Calculations on a Ga atom (neighbours O at 1.81, 1.88, 1.88 and 1.89 Å; nearest metal Ga at 2.88 Å; 2.05 Å from the defect) at an O vacancy (charge +1; the missing O was bonded to 2 Ga and 2 Zn; nearest metals Zn at 1.8 Å, Zn at 1.8 Å, Ga at 2.1 Å, Ga at 2.4 Å and Ga at 3.5 Å) in amorphous Ga-Zn-O with Ga:Zn = 2:1 with r²SCAN (remark: not checked against measurements; a learned potential made the glass; this method's Ga and In couplings were 30 to 70% too small in two measured radicals; the isotropic part lacks core polarization; this form is never the stable one in HSE06) yield a ⁶⁹Ga Fermi-contact hyperfine constant of 64.7 MHz, a principal ⁶⁹Ga hyperfine coupling constant of smallest magnitude of 60.0 MHz, an intermediate-magnitude ⁶⁹Ga A-tensor principal component of 61.6 MHz and a largest-magnitude principal value of the ⁶⁹Ga hyperfine tensor of 72.4 MHz.
With HSE06 on r2SCAN geometries, we obtain for a Ga atom (neighbours O at 1.83, 1.85, 1.85 and 1.92 Å; nearest metal Zn at 2.71 Å; 7.12 Å from the defect) at an O vacancy holding one H (charge 0; as H on metal; the missing O was bonded to 2 Ga and 1 Zn; nearest metals Ga at 1.9 Å, Ga at 2.0 Å, Zn at 3.4 Å, Ga at 3.7 Å and Ga at 3.7 Å) in amorphous Ga-Zn-O with Ga:Zn = 1:1 (remark: not checked against measurements; a learned potential made the glass; this method's Ga and In couplings were 30 to 70% too small in two measured radicals; the isotropic part lacks core polarization; this form is never the stable one in HSE06) a ⁶⁹Ga Fermi-contact hyperfine constant of 28.6 MHz, a principal ⁶⁹Ga hyperfine coupling constant of smallest magnitude of 26.9 MHz, an intermediate-magnitude ⁶⁹Ga A-tensor principal component of 27.4 MHz and a largest-magnitude principal value of the ⁶⁹Ga hyperfine tensor of 31.6 MHz.
With HSE06 on r2SCAN geometries, we obtain for a Ga atom (neighbours O at 1.87, 1.89 and 1.91 Å; nearest metal Zn at 3.00 Å; 3.12 Å from the defect) with the most spin in its sphere at an O vacancy holding one H (charge 0; as H on metal; the missing O was bonded to 3 Ga; nearest metals Ga at 1.8 Å, Ga at 2.1 Å, Ga at 2.3 Å, Zn at 2.8 Å and Ga at 3.1 Å) in amorphous mixed oxide of indium, gallium and zinc in the atomic proportions 1:4:1 (remark: not checked against measurements; a learned potential made the glass; this method's Ga and In couplings were 30 to 70% too small in two measured radicals; the isotropic part lacks core polarization; this form is never the stable one in HSE06) a ⁶⁹Ga Fermi-contact hyperfine constant of 4409 MHz, a principal ⁶⁹Ga hyperfine coupling constant of smallest magnitude of 4326 MHz, an intermediate-magnitude ⁶⁹Ga A-tensor principal component of 4327 MHz and a largest-magnitude principal value of the ⁶⁹Ga hyperfine tensor of 4572 MHz.
With r²SCAN, we obtain for the metal with the most spin at an O vacancy holding one H (charge 0; with one electron trapped on metals) in amorphous Ga-Zn-O with Ga:Zn = 1:2 (remark: not checked against measurements; a learned potential made the glass; this method's Ga and In couplings were 30 to 70% too small in two measured radicals; the isotropic part lacks core polarization; such forms are almost never the stable ones; most sites may ionize in a larger cell) an isotropic ⁶⁹Ga hyperfine coupling, mean over 16 sites where that is Ga of 2201 MHz, an A_iso(⁶⁹Ga), minimum over 16 sites where that is Ga of 1049 MHz, a max. A_iso(⁶⁹Ga) of 16 sites where that is Ga of 3187 MHz and a 1σ of the isotropic ⁶⁹Ga HFC over 16 sites where that metal is Ga of 648 MHz.
Calculations on a Ga atom (neighbours O at 1.82, 1.86, 1.88 and 1.89 Å; nearest metal Ga at 3.04 Å; 2.93 Å from the defect) at an O vacancy with one H 3.7 Å away (charge 0; as H on metal; the missing O was bonded to 3 Ga; the metals nearest to the vacant site are Ga at 1.7 Å, In at 2.2 Å, In at 2.3 Å, In at 3.0 Å and Ga at 3.4 Å) in amorphous In-Ga-O with In:Ga = 1:2 with r²SCAN (remark: not checked against measurements; a learned potential made the glass; this method's Ga and In couplings were 30 to 70% too small in two measured radicals; the isotropic part lacks core polarization; this form is never the stable one in HSE06) yield a ⁶⁹Ga Fermi-contact hyperfine constant of 100 MHz, a principal ⁶⁹Ga hyperfine coupling constant of smallest magnitude of 96.0 MHz, an intermediate-magnitude ⁶⁹Ga A-tensor principal component of 97.0 MHz and a largest-magnitude principal value of the ⁶⁹Ga hyperfine tensor of 106 MHz.
With HSE06 on r2SCAN geometries, we obtain for a Ga atom (neighbours O at 1.81, 1.88, 1.90 and 2.16 Å; nearest metal Zn at 2.98 Å; 2.13 Å from the defect) at an O vacancy with one H 3.5 Å away (charge 0; as H on metal; the missing O was bonded to 1 In, 1 Ga and 2 Zn; the metals nearest to the vacant site are Zn at 1.6 Å, Ga at 2.1 Å, Zn at 2.2 Å, Zn at 2.2 Å and Zn at 3.6 Å) in glassy InGaZnO4 (remark: not checked against measurements; a learned potential made the glass; this method's Ga and In couplings were 30 to 70% too small in two measured radicals; the isotropic part lacks core polarization; this form is never the stable one in HSE06) a ⁶⁹Ga Fermi-contact hyperfine constant of 212 MHz, a principal ⁶⁹Ga hyperfine coupling constant of smallest magnitude of 176 MHz, an intermediate-magnitude ⁶⁹Ga A-tensor principal component of 179 MHz and a largest-magnitude principal value of the ⁶⁹Ga hyperfine tensor of 281 MHz.
With HSE06 on r2SCAN geometries, we obtain for a Ga atom (neighbours O at 1.87, 1.94, 1.98 and 2.08 Å; H at 1.65 Å; nearest metal Ga at 2.98 Å; 1.65 Å from the defect) at an O vacancy holding one H (charge 0; as H on metal; the missing O was bonded to 3 Ga; nearest metals Ga at 1.8 Å, Ga at 1.9 Å, Ga at 2.5 Å, Ga at 3.0 Å and Zn at 3.0 Å) in amorphous Ga-Zn oxide (Ga:Zn = 5:1) (remark: not checked against measurements; a learned potential made the glass; this method's Ga and In couplings were 30 to 70% too small in two measured radicals; the isotropic part lacks core polarization; this form is never the stable one in HSE06) a ⁶⁹Ga Fermi-contact hyperfine constant of 426 MHz, a principal ⁶⁹Ga hyperfine coupling constant of smallest magnitude of 411 MHz, an intermediate-magnitude ⁶⁹Ga A-tensor principal component of 412 MHz and a largest-magnitude principal value of the ⁶⁹Ga hyperfine tensor of 456 MHz.
Calculations on a Ga atom (neighbours O at 1.80, 1.89 and 1.89 Å; nearest metal In at 2.85 Å; 2.37 Å from the defect) with the most spin in its sphere at an O vacancy holding one H (charge 0; as H on metal; the missing O was bonded to 2 In, 1 Ga and 1 Zn; nearest metals In at 2.0 Å, Zn at 2.2 Å, Ga at 2.4 Å, In at 2.9 Å and Ga at 3.5 Å) in amorphous mixed oxide of indium, gallium and zinc in the atomic proportions 2:3:1 with LAK on r2SCAN geometries (remark: not checked against measurements; a learned potential made the glass; it may ionize in a larger cell; the isotropic part lacks core polarization; this form is never the stable one in HSE06) yield a ⁶⁹Ga Fermi-contact hyperfine constant of 1624 MHz, a principal ⁶⁹Ga hyperfine coupling constant of smallest magnitude of 1548 MHz, an intermediate-magnitude ⁶⁹Ga A-tensor principal component of 1551 MHz and a largest-magnitude principal value of the ⁶⁹Ga hyperfine tensor of 1774 MHz.
With HSE06 on r2SCAN geometries, we obtain for a Ga atom (neighbours O at 1.84, 1.84, 1.88 and 1.90 Å; nearest metal In at 3.08 Å; 6.63 Å from the defect) at an O vacancy holding one H (charge 0; as H on metal; the missing O was bonded to 2 Ga and 1 Zn; nearest metals Ga at 1.5 Å, Zn at 2.0 Å, In at 3.0 Å, Zn at 3.2 Å and Zn at 3.3 Å) in amorphous mixed oxide of indium, gallium and zinc in the atomic proportions 1:1:2 (remark: not checked against measurements; a learned potential made the glass; this method's Ga and In couplings were 30 to 70% too small in two measured radicals; the isotropic part lacks core polarization; this form is never the stable one in HSE06) a ⁶⁹Ga Fermi-contact hyperfine constant of 143 MHz, a principal ⁶⁹Ga hyperfine coupling constant of smallest magnitude of 138 MHz, an intermediate-magnitude ⁶⁹Ga A-tensor principal component of 138 MHz and a largest-magnitude principal value of the ⁶⁹Ga hyperfine tensor of 152 MHz.
Calculations on a Ga atom (neighbours O at 1.84, 1.85, 1.86 and 1.92 Å; nearest metal Zn at 2.82 Å; 4.86 Å from the defect) at an O vacancy with one H 3.6 Å away (charge 0; as H on metal; the missing O was bonded to 1 Ga and 3 Zn; the metals nearest to the vacant site are Zn at 1.4 Å, Ga at 1.8 Å, Ga at 3.2 Å, Zn at 3.4 Å and Ga at 3.6 Å) in amorphous mixed oxide of indium, gallium and zinc in the atomic proportions 1:3:2 with r²SCAN (remark: not checked against measurements; a learned potential made the glass; this method's Ga and In couplings were 30 to 70% too small in two measured radicals; the isotropic part lacks core polarization; this form is never the stable one in HSE06) yield a ⁶⁹Ga Fermi-contact hyperfine constant of 77.4 MHz, a principal ⁶⁹Ga hyperfine coupling constant of smallest magnitude of 74.6 MHz, an intermediate-magnitude ⁶⁹Ga A-tensor principal component of 74.7 MHz and a largest-magnitude principal value of the ⁶⁹Ga hyperfine tensor of 82.9 MHz.
With LAK on r2SCAN geometries, we obtain for a Ga atom (neighbours O at 1.84, 1.87, 1.87, 1.87 and 2.25 Å; nearest metal Ga at 2.90 Å; 5.66 Å from the defect) at an O vacancy holding one H (charge 0; as H on metal; the missing O was bonded to 4 Ga; nearest metals Ga at 1.9 Å, Ga at 2.1 Å, Ga at 2.5 Å, Ga at 2.5 Å and Ga at 2.6 Å) in amorphous In-Ga-O with In:Ga = 1:5 (remark: not checked against measurements; a learned potential made the glass; it may ionize in a larger cell; the isotropic part lacks core polarization; this form is never the stable one in HSE06) a ⁶⁹Ga Fermi-contact hyperfine constant of 118 MHz, a principal ⁶⁹Ga hyperfine coupling constant of smallest magnitude of 114 MHz, an intermediate-magnitude ⁶⁹Ga A-tensor principal component of 114 MHz and a largest-magnitude principal value of the ⁶⁹Ga hyperfine tensor of 125 MHz.
With HSE06 on r2SCAN geometries, we obtain for a Ga atom (neighbours O at 1.86, 1.87 and 1.91 Å; nearest metal Zn at 3.03 Å; 2.13 Å from the defect) with the most spin in its sphere at an O vacancy holding one H (charge 0; as H on metal; the missing O was bonded to 1 In, 1 Ga and 1 Zn; nearest metals Ga at 2.1 Å, Zn at 2.2 Å, In at 2.2 Å, Zn at 3.3 Å and Zn at 3.5 Å) in amorphous In-Ga-Zn oxide (In:Ga:Zn = 1:3:6) (remark: not checked against measurements; a learned potential made the glass; it may ionize in a larger cell; this method's Ga and In couplings were 30 to 70% too small in two measured radicals; the isotropic part lacks core polarization; this form is never the stable one in HSE06) a ⁶⁹Ga Fermi-contact hyperfine constant of 3925 MHz, a principal ⁶⁹Ga hyperfine coupling constant of smallest magnitude of 3842 MHz, an intermediate-magnitude ⁶⁹Ga A-tensor principal component of 3844 MHz and a largest-magnitude principal value of the ⁶⁹Ga hyperfine tensor of 4090 MHz.
Calculations on a Ga atom (neighbours O at 1.85, 1.86 and 1.88 Å; nearest metal Ga at 3.09 Å; 1.72 Å from the defect) with the most spin in its sphere at an O vacancy with one H 2.2 Å away (charge 0; as H on metal; the missing O was bonded to 2 In and 1 Ga; the metals nearest to the vacant site are Ga at 1.7 Å, In at 2.0 Å, In at 2.4 Å, Ga at 3.4 Å and Zn at 3.5 Å) in amorphous mixed oxide of indium, gallium and zinc in the atomic proportions 3:1:2 with LAK on r2SCAN geometries (remark: not checked against measurements; a learned potential made the glass; the isotropic part lacks core polarization; this form is never the stable one in HSE06) yield a ⁶⁹Ga Fermi-contact hyperfine constant of 2379 MHz, a principal ⁶⁹Ga hyperfine coupling constant of smallest magnitude of 2304 MHz, an intermediate-magnitude ⁶⁹Ga A-tensor principal component of 2306 MHz and a largest-magnitude principal value of the ⁶⁹Ga hyperfine tensor of 2528 MHz.
Calculations on a Ga atom (neighbours O at 1.83, 1.86 and 1.96 Å; nearest metal Ga at 2.72 Å; 2.26 Å from the defect) with the most spin in its sphere at an O vacancy holding one H (charge 0; as H on metal; the missing O was bonded to 2 Ga and 1 Zn; nearest metals Ga at 1.7 Å, Zn at 1.9 Å, Ga at 2.3 Å, Zn at 3.0 Å and In at 3.4 Å) in amorphous mixed oxide of indium, gallium and zinc in the atomic proportions 2:1:2 with r²SCAN (remark: not checked against measurements; a learned potential made the glass; it may ionize in a larger cell; this method's Ga and In couplings were 30 to 70% too small in two measured radicals; the isotropic part lacks core polarization; this form is never the stable one in HSE06) yield a ⁶⁹Ga Fermi-contact hyperfine constant of 2911 MHz, a principal ⁶⁹Ga hyperfine coupling constant of smallest magnitude of 2841 MHz, an intermediate-magnitude ⁶⁹Ga A-tensor principal component of 2842 MHz and a largest-magnitude principal value of the ⁶⁹Ga hyperfine tensor of 3048 MHz.
With LAK on r2SCAN geometries, we obtain for a Ga atom (neighbours O at 1.85, 1.87 and 1.87 Å; nearest metal Ga at 2.66 Å; 1.19 Å from the defect) with the most spin in its sphere at an O vacancy with one H 3.0 Å away (charge 0; as H on metal; the missing O was bonded to 3 Ga; the metals nearest to the vacant site are Ga at 1.2 Å, Ga at 1.8 Å, Ga at 2.5 Å, Ga at 3.1 Å and Ga at 3.2 Å) in glassy Ga2O3 (remark: not checked against measurements; a learned potential made the glass; the isotropic part lacks core polarization; this form is never the stable one in HSE06) a ⁶⁹Ga Fermi-contact hyperfine constant of 2398 MHz, a principal ⁶⁹Ga hyperfine coupling constant of smallest magnitude of 2310 MHz, an intermediate-magnitude ⁶⁹Ga A-tensor principal component of 2312 MHz and a largest-magnitude principal value of the ⁶⁹Ga hyperfine tensor of 2571 MHz.